Simulation summary

Crystal & Functional & Remark & Result \\
\hline
one Si atom on free-standing monolayer h-BN with a divacancy & HSE06-D3(BJ) on r2SCAN+rVV10 geometries & barely checked against measurements; bonds of the sheet break open & lowest-energy-site energy relative to adsorption on the pristine layer -8.79 eV \\
Pb single atom on defective free-standing 1H-MoSe$_{2}$ monolayer with a seven-atom vacancy (1 Mo + its 6 Se neighbours) & rev-vdW-DF2 on r2SCAN+rVV10 geometries & the same calculation in r2SCAN+rVV10 missed its lab check; the empty opening is metastable & most favorable site energy, adatom on the perfect sheet as reference -5.18 eV \\